Calculated properties

According to DFT (PBEsol), bcc Mo Σ5 (001) twist grain boundary containing W (Γ = 1/0.99 atoms/nm²) (remark: only its sign in r2SCAN was checked against measurements) has a Rice-Wang strengthening energy per solute atom (positive = strengthening, negative = embrittling), solute in its most stable site on either fracture surface of -0.01 eV.
At the r2SCAN+rVV10 level, GaEt3 adsorbed on amorphous SiO2 with 4.1 Si-CH3 per nm² (molecularly adsorbed at 0.69 per nm²) (remark: one small patch, and a learned potential made the glass) shows a shortest Ga(adsorbate)-O(surface) bond length of 2.44 angstrom and a largest Ga-C bond length change upon adsorption of 0.025 angstrom.
At the DFT (r2SCAN) level, a near-interface Si dangling bond with three Si neighbours in Al:HfO2/SiO2/Si(001) (top interface SiO2/Si(001), no. 1, 0.7 Å on the Si side) (remark: one site in one model; one charge is only metastable; the same calculation in HSE06 failed its lab check) shows a trap energy ET − EV for the +1/0 transition, referenced to the Si valence band of -0.16 eV.
According to r2SCAN+rVV10//rev-vdW-DF2, 1,3-CHD/Rh(111) (1.57 nm² cell, chd: 1,3-cyclohexadiene) (remark: not checked against measurements; a forced packing, past saturation; the slab's lower magnetic state isn't used) has an average chemisorption or physisorption energy per adsorbate at 3.2 per nm², negative if bound of -1.96 eV.
At the RPBE + transition-state theory with a kT/h prefactor level, a vacant O site near the interface of SiO2 on the (001) surface of Si0.75Ge0.25 strained to Si (0.9 Å into the Si0.75Ge0.25 from interface 1, total charge 0, reaction: Si-Si + HF → Si-F + H-Si) (remark: one path at one site in one model; not checked against measurements) shows a log10 k_−1 (k_−1 in s⁻¹, reverse step, ZPE-corrected) at 125 °C of -12.6 and a log10 k_−1 (k_−1 in s⁻¹, reverse step, ZPE-corrected) at 400 °C of -1.9.
According to LAK, orthorhombic YNiGe3 (Cmmm) (DFT-r2SCAN optimised structure, a0 < c0 < b0) has an average carrier speed at the Fermi level of 7.58 ×10⁵ m/s.
According to r2SCAN-D4//ωB97X-D3(BJ), the gas-phase dissociative electron attachment e⁻ + Mo(CO)4(CNMe) → Mo(CO)4 + CNMe⁻ (as loosely held pieces) (CNMe: methyl isocyanide) (remark: not checked against measurements) has a thermochemical threshold at 0 K of 1.99 eV.
At the hybrid DFT (HSE06) level, H added to a Ga vacancy near the interface of amorphous Al2O3 on amorphous InGa3Zn2O8 (in the amorphous InGa3Zn2O8, 2.2 Å away from interface 1) (remark: one site in one model; includes a wider rearrangement of the stack; not checked against measurements) shows a H binding energy at fixed charge state q = +1 (free-atom reference, positive = bound) of 4.80 eV, a H binding energy at fixed charge state q = 0 (free-atom reference, positive = bound) of 4.45 eV and a detachment energy of hydrogen as a free atom when the Fermi level lies at midgap of amorphous InGa3Zn2O8 of 4.45 eV.
According to transition-state theory on r2SCAN+rVV10, butylsilane adsorbed on bare W(110) (1.13 nm² cell) has an Arrhenius activation energy of molecular desorption at 250 °C of 3.59 eV, a log₁₀ of the Arrhenius prefactor for desorption of the intact molecule, in s⁻¹, at 250 °C of 18.7, a common logarithm of k_des in s⁻¹ for the molecularly adsorbed species leaving intact at 150 °C of -24.1, a common logarithm of k_des in s⁻¹ for the molecularly adsorbed species leaving intact at 250 °C of -15.9, a common logarithm of k_des in s⁻¹ for the molecularly adsorbed species leaving intact at 350 °C of -10.4 and a common logarithm of k_des in s⁻¹ for the molecularly adsorbed species leaving intact at 450 °C of -6.4.
At the HSE06 on r2SCAN geometries level, substitutional Al solute on the B site at a coherent (111) twin boundary in cubic BN (F-43m) (rotational twin, charge state 0) (remark: not checked against measurements) shows a ΔE_seg (site adjacent to the fault plane, nearest position, negative = segregation favored) of -0.107 eV and an E_seg at the most stable site near the fault, negative for binding of -0.208 eV.
According to ωB97X-D3(BJ), gaseous InBr3(OMe2)⁻ (doublet, in loosely held pieces, anion of: tribromo(dimethyl ether)indium) has a d_min(In–Br) of 2.561 angstrom and an indium–oxygen distance of 4.922 angstrom.
At the r2SCAN+rVV10 level, the reaction Si-H + H2O → Si-OH + H2 of one molecule with one Si-H bond in amorphous Si44N62H26 (a model of SiN:H at 20 at.% H concentration) (for one typical Si–H bond of length 1.47 Å, with Si bound to 1 H and 3 N and the departing H bound to 1 Si) (remark: not checked against measurements; the glass is a bond-switching model) shows a pre-reactive complex energy relative to the separated reactants (free molecule and empty glass) of -0.82 eV.
At the harmonic transition-state theory on r2SCAN+rVV10//rev-vdW-DF2 level, Al(CH3)2Cl* → Al(CH3)2* + Cl* on the Al-terminated Al3Ti(110) surface (remark: the same calculation in rev-vdW-DF2 missed its lab check on barriers; only an estimate, as no saddle converged) shows a log10 of the site-normalized backward rate constant in s⁻¹ at unit coverages, 300 °C of 12.0 and a base-10 logarithm of the reactive sticking coefficient at 300 °C of 0.0.
At the DFT (r2SCAN) level, Mn segregated at the Σ3 (111)[1-10] symmetric tilt grain boundary in fcc Cu (Γ = 1/0.66 atoms/nm²) (remark: only its sign was checked against measurements) shows a Rice-Wang strengthening energy per solute atom (positive = strengthening, negative = embrittling), solute in its most stable site on either fracture surface of -0.16 eV and a change in work of separation per unit area (solute at its most stable site on either fracture surface) of -0.04 J/m2.
According to transition-state theory on r2SCAN-D4//PBE0-D3(BJ), the gas-phase reaction Ti(NMe2)4 + H2S → Ti(NMe2)3(SH) + HNMe2 (remark: not checked against measurements; the barrier from the reactants' complex may be much higher) has a log10(k′/s⁻¹), with k′ the pseudo-first-order rate constant at 100 Pa co-reactant and 200 °C of 3.5, a log10(k′/s⁻¹), with k′ the pseudo-first-order rate constant at 100 Pa co-reactant and 300 °C of 3.3 and a log10(k′/s⁻¹), with k′ the pseudo-first-order rate constant at 100 Pa co-reactant and 400 °C of 3.2.
According to LC-ωPBE-D3(BJ)/SMD//B3LYP-D4 with no outer waters, [Ru(H2O)6]³⁺(aq) + C2H3N4⁻(aq) ⇌ [Ru(C2H4N4)(OH)(H2O)4]²⁺(aq) + H2O (ligand, in any protonation state: 3-amino-1,2,4-triazole) (remark: the same calculation in ωB97M-V/SMD missed its lab check; the method's mean absolute error on like measurements is 8.8 log units) has a lg K for complex formation at 25 °C of 34.0.
At the B2GP-PLYP-D3(BJ)//ωB97X-D3(BJ) level, the gas-phase ion-pair formation e⁻ + SnEtCl → SnCl⁻ + C2H5⁺ + e⁻ (remark: not checked against measurements) shows a thermochemical threshold at 0 K of 8.94 eV.
At the scalar-relativistic r2SCAN level, a free pair of neutral xenon and cesium atoms (lowest-lying state found, unrestricted orbitals) shows a 2M_S at R = 1.5 Å of 3, a 2M_S at R = 1.6 Å of 3, a 2M_S at R = 1.8 Å of 1, a 2M_S at R = 2 Å of 1, a 2M_S at R = 2.2 Å of 1 and a 2M_S at R = 2.4 Å of 1.
At the RPBE + harmonic transition-state theory on rescaled r2SCAN geometries and vibrations level, O migration by the interstitial mechanism in Ti (P63/mmc) (in the slowest direction, nearly isotropic) (remark: the same calculation in r2SCAN missed its lab check on diffusivities) shows a common logarithm of the diffusion constant in m² s⁻¹ at 100 °C of -32.1, a common logarithm of the diffusion constant in m² s⁻¹ at 400 °C of -20.5, a common logarithm of the diffusion constant in m² s⁻¹ at 800 °C of -15.1, a diffusion activation energy Q (from the slope of the Arrhenius plot at 400 °C) of 1.92 eV and a log10 D0 (D0 in m²/s, T = 400 °C) of -6.1.
At the rev-vdW-DF2 level, the band of the bend of OH bonded to three Y (the lower in wavenumber of 2 such; 6 modes per cell) on hydroxylated bixbyite Y2O3(111), with 3.1 bridging OH per nm² (1.9 nm² cell) (remark: such values missed their lab check in r2SCAN+rVV10) shows an intensity-weighted mean harmonic frequency of 497 cm⁻¹.
According to r2SCAN+rVV10, the reaction Cl* + H* → HCl(g) (recombinative desorption) at neighbouring atoms of two dimers in one row (Si-Cl and Si-H) on otherwise H-covered Si(001)-(2×1) with an in-plane strain of −3.0% (2.22 nm² surface cell) (remark: the saddle may be that of another motion) has a R(Cl-H) in the transition-state geometry, new bond of 1.29 angstrom, a d(Si–H) at the TS (bond cleaved) of 4.04 angstrom, a d(Si–Cl) at the TS (bond cleaved) of 2.71 angstrom and a minimum possible magnitude of the imaginary frequency at the saddle point of 161 cm⁻¹.
According to harmonic transition-state theory on r2SCAN+rVV10//rev-vdW-DF2, the surface reaction AlFI3* → AlFI2* + I* on the Al-terminated γ-TiAl(110) surface (remark: the same calculation in rev-vdW-DF2 missed its lab check on barriers; the slab's lower magnetic state isn't used) has a log10 of the forward rate constant in s⁻¹ at 200 °C of 7.1, a log10 of the forward rate constant in s⁻¹ at 300 °C of 8.0, a log10 of the forward rate constant in s⁻¹ at 400 °C of 8.7 and a log10 of the site-normalized backward rate constant in s⁻¹ at unit coverages, 300 °C of 1.7.
According to r2SCAN with HSE06 band edges, bromine substituting for nitrogen (Br_N) in β-Si3N4 (Wyckoff position 2c, 3-fold coordinated by Si, mean distance 1.73 Å, elemental reservoirs) (remark: not converged with the cell's size; not checked against measurements) has a formation energy (EF = Eg/2) of 7.49 eV and a stable charge state q at midgap EF of 1 e.
According to transition-state theory on optB88-vdW//r2SCAN+rVV10, the reaction HfCp(NMe2)3 → Hf(C5H5)(NMe2)2* + NMe2* (HfCp(NMe2)3 = (cyclopentadienyl)tris(dimethylamido)hafnium) at a full inhibitor layer of HCOOH (bound by HCOOH → CHO2* + ½ H2; 7.6 per nm²) on bare Ru(0001) (1.57 nm² cell, gas at 10 Pa) (remark: not checked against measurements; a structure isn't fully relaxed; from a constrained structure, not a true saddle; its electronic state is in doubt; the inhibitors move aside, over an unknown barrier; with estimated vibrations) has a log10 of the surface reaction rate constant relative to the adsorbed state, k in s⁻¹, T = 250 °C of -41.2.
At the harmonic transition-state theory on optB88-vdW//rev-vdW-DF2 level, the reaction Al(CH3CH(CH2)CH3)F2* → AlF2* + CH3CH(CH2)CH3* on Al/Ir-terminated IrAl(110) (remark: the same calculation in rev-vdW-DF2 missed its lab check on barriers; an earlier saddle may be higher; no saddle was found on the path) shows a log10 of the forward rate constant in s⁻¹ at 200 °C of 8.1, a log10 of the forward rate constant in s⁻¹ at 300 °C of 9.1, a log10 of the forward rate constant in s⁻¹ at 400 °C of 9.8, a log10 of the site-normalized backward rate constant in s⁻¹ at unit coverages, 300 °C of 8.3 and a base-10 logarithm of the reactive sticking coefficient at 300 °C of 0.0.
At the r2SCAN+rVV10 level, a free-standing HfO2 slab (parent phase: monoclinic P21/c, orientation: (011), cation layers: 8) (HF coverage of 3 per 37 Å² on each side) (remark: not checked against measurements) shows a longitudinal surface stress along the 5.09 Å edge of the surface cell (negative if compressive) of -0.53 N/m, a surface stress ⊥ 5.09 Å cell edge (+ tensile, − compressive) of 0.22 N/m and a magnitude of the surface stress fxy (x along the 5.09 Å cell edge) of 0.30 N/m.
At the DFT (r2SCAN) level, Sn-substituted Hf0.5Zr0.5O2 (monoclinic, P21/c) with a Sn cation fraction of 6.25% (relaxed lattice parameters and positions (zero stress), one Hf15Zr15Sn2O64 SQS, no configurational averaging) (remark: not checked against measurements) shows an average high-frequency dielectric constant ε∞ of 4.68.
According to ωB97M-V//ωB97X-D3(BJ), the vapor-phase ligand metathesis of MoO2Br2 with Zn(C2H5)2 giving MoO2(C2H5)Br and Zn(C2H5)Br has an Eckart-barrier tunneling enhancement factor at the highest saddle point at 100 °C of 1, an Eckart-barrier tunneling enhancement factor at the highest saddle point at 200 °C of 1, an Eckart-barrier tunneling enhancement factor at the highest saddle point at 300 °C of 1 and an Eckart-barrier tunneling enhancement factor at the highest saddle point at 400 °C of 1.
At the ωB97M-V/SMD//B3LYP-D4 level, the aqueous-phase hydrolysis of the In-N linkage by H3O⁺ in the In(OH)2(H2O)-NH2 cluster representing InN (1 M etchant, +3 explicit H2O, hydrolytic cleavage) (remark: this method missed its lab check; includes the metal's uptake of water; the metal may hold too few waters) shows an E_elec(RC) rel. to isolated reactants of -118.7 kJ/mol, a classical barrier height for In–N bond rupture relative to separated reactants of -69.5 kJ/mol and an E_elec(PC) rel. to isolated reactants of -107.7 kJ/mol.
According to LAK on r2SCAN geometries, an O atom (bonded to 1 In and 2 Ga; to 2 In and 2 Ga without the defect; 3.23 Å from the defect) at an O vacancy (charge 0; the missing O was bonded to 2 In, 1 Ga and 1 Zn; nearest metals In at 1.8 Å, In at 1.9 Å, Ga at 2.2 Å, Zn at 2.5 Å and Ga at 3.6 Å) in amorphous mixed oxide of indium, gallium and zinc in the atomic proportions 1:3:2 (remark: such values missed their lab check; a learned potential made the glass) has an oxygen-17 quadrupolar coupling C_Q of 5.00 MHz.
At the optB88-vdW//rev-vdW-DF2 level, the reaction Rh(C2H4)(Cp)* → Rh(C2H4)* + (Cp)* on Al/Rh-terminated RhAl(110) (remark: this method puts whole depositions too far uphill) shows an energy change of the surface reaction, each species adsorbed on its own of 0.00 eV.
According to optB88-vdW//r2SCAN+rVV10, the reaction C5H7O2* + H2O → Hacac + OH* at a full inhibitor layer of acetylacetone (enol) (bound by Hacac + OH* → C5H7O2* + H2O; 2.8 per nm²) on Cu2O(100) with 5.6 bridging OH per nm² (a model of copper's native oxide) (1.43 nm² cell) (remark: r2SCAN+rVV10 missed its lab check on layers' densities and losses) has a final-state energy with products adsorbed, relative to reactants at infinite separation of -0.41 eV, an E(separated products) − E(separated reactants) of 0.47 eV and a byproduct desorption energy, E_des of 0.88 eV.